First-principles data

crystal  symmetry  functional  result
LiCuSc2Se4  #160  HSE06 hybrid DFT  calculated smallest direct gap 2.18 eV
layered LiRhO2  -  r2SCAN+rVV10  calculated smallest direct gap 1.87 eV
NaNiFeF7  #15  r2SCAN+U  calculated smallest direct gap 1.84 eV
LiNi2AlO6  #12  HSE06 hybrid DFT  calculated smallest direct gap 2.93 eV
Fe2OF3  #38  r2SCAN+U  calculated smallest direct gap 2.29 eV
Cs2TlBiF6  #225  HSE06 hybrid DFT  calculated smallest direct gap 3.76 eV
Cs2NiPdF8  #123  r2SCAN+U  calculated smallest direct gap 1.23 eV
TlAlS2  #15  HSE06 hybrid DFT  calculated smallest direct gap 2.55 eV
Tl3SbSe4  #217  HSE06 hybrid DFT  calculated smallest direct gap 1.29 eV; bandgap calculated with spin–orbit coupling (SOC) 0.94 eV
Sn4SCl6  Imm2  HSEsol  calculated smallest direct gap 2.65 eV; density ρ 4.13 g/cm^3; E_compound − E_competing phases 35 meV/atom
Mn2OS  #26  DFT (PBE)  calculated smallest direct gap 1.05 eV
KNa2AsS4  #121  HSEsol  calculated smallest direct gap 3.13 eV; density ρ 2.35 g/cm^3; E_compound − E_competing phases 2 meV/atom